Formula & Symmetry & System & Method & Remark & Result \\
\hline
outward diffusive transport of carbon at the stepped (211)-oriented Rh surface & - & 1.4 C atoms/nm², from its most stable site 2.15 to 4.3 Å deep to that up to 2.15 Å deep & r²SCAN+rVV10 + harmonic transition-state theory on rescaled rev-vdW-DF2 geometries and vibrations & the same calculation in rev-vdW-DF2 missed its lab check; the slab may have a lower magnetic state & log₁₀(k/s⁻¹) at 200 °C -4.3; log₁₀(k/s⁻¹) at 300 °C -1.3; log₁₀(k/s⁻¹) at 400 °C 0.8 \\
monoclinic zirconium(IV) oxide & P2$_1$/c & Ge$_{\mathrm{Zr}}$–Nb$_{\mathrm{Zr}}$, charge -2, spin 1/2, about C1 symmetry, nucleus: Zr with 7 O at 2.05 to 2.28 Å, 3.42 Å from the atom with the most spin & HSE06 hybrid DFT & hardly checked against measurements for such a metal; the isotropic part is numerically unsure by about 3 MHz; the isotropic part lacks core polarization & zirconium-91 principal hyperfine coupling (smallest in magnitude) -10.1 MHz; intermediate-magnitude principal value of the ⁹¹Zr hyperfine tensor -11.1 MHz; ⁹¹Zr principal hyperfine coupling constant of largest magnitude -12.2 MHz \\
layer of adsorbed CHC on Al-terminated D0₂₃-ZrAl$_3$(110) & - & 1.47 nm² cell & r²SCAN+rVV10//rev-vdW-DF2 & not checked against measurements; the surface itself rearranges; lies above a mixture of thinner and denser layers in rev-vdW-DF2 & average formation energy per adsorbate at a coverage of 10.9 nm⁻², relative to gas-phase CH$_4$ and H$_2$ 3.77 eV \\
reaction of WO$_2$Cl$_2$ with CH$_3$SH to form WO$_2$(CH$_3$S)Cl and HCl in the gas phase & - & - & transition-state theory with Eckart tunneling on r²SCAN-D4//ωB97X-D3(BJ) & the same calculation in ωB97M-V missed its lab check on rates & log10(k$_∞$/cm³ molecule⁻¹ s⁻¹) at 100 °C -20.4; log10(k$_∞$/cm³ molecule⁻¹ s⁻¹) at 200 °C -19.2; log10(k$_∞$/cm³ molecule⁻¹ s⁻¹) at 300 °C -18.3; log10(k$_∞$/cm³ molecule⁻¹ s⁻¹) at 400 °C -17.7 \\